First-principles data

| formula | space group | system | method | remark | result |
|---|---|---|---|---|---|
| HfNbN₂ | P6̄m2 | - | HSE06 | - | average DOS within approximately ±0.4 eV of the Fermi level 0.232 states/eV per atom |
| Ti6C2N | P42/mnm | (100) surface, 9.9 Å film | r2SCAN | - | electron work function 2.96 eV |
| Sc8SeS5 | Immm | - | MACE-MPA-0 (machine-learned potential) | - | bulk elastic modulus 79 GPa |
| Ga₃AlIn₂Sb₃As₃ | P1 | - | PBEsol | - | energy of mixing ΔE_mix (reference states: GaInSbAs and GaAlSbAs, both in space group Pmm2) 1.070 meV per atom |
| TlLaCu2Cl6 | R-3 | - | DD-RSH-CAM | doubtful: the result may have an error that comes from the set-up or the analysis | lowest photon energy hν with α ≥ 10 μm⁻¹ 6.928 eV |
| LaFe₃Ge₂ | P6₃/mmc | Oᵢ[0] defect, supercell size: 36 atoms | HSE12 | doubtful: the cell's symmetry or starting geometry may have kept it from a lower structure | average DOS within approximately ±0.4 eV of the Fermi level 0.331 states/eV per atom |
| Ti₄AlC₂S | P6̄m2 | Vac_Ti[0] defect (site 1 of 2), supercell size: 32 atoms | OFR2 | - | average DOS within approximately ±0.4 eV of the Fermi level 0.391 states/eV per atom |
| Sr₃InAlSi₂ (010) | Imm2 | thickness t = 9.5 Å | HSE12 | doubtful: it includes the strain energy of another functional's geometry | γ_surf 0.81 J/m2 |
| SnPtO4 | Cmmm | (100) surface, 6.5 Å film | PBEsol | - | γ_surf 1.36 J/m2 |
| ikunolite (Bi₄S₃) | - | Vac_Bi[0] defect (6-fold site), supercell size: 28 atoms | HSE12 | - | average DOS within approximately ±0.4 eV of the Fermi level 0.207 states/eV per atom |
| Ge₂N₂O | Cm | Cd_Ge defect, 1 of 12 replaced | HISS | doubtful | computed largest gap near EF 2.428 eV |
| MgY₃Zn₄ | R3̄m | Y_Mg[0] defect, 32-atom supercell, referenced to the pure elements | r2SCAN+SOC | doubtful: it includes the strain energy of another functional's geometry | defect formation energy -0.14 eV |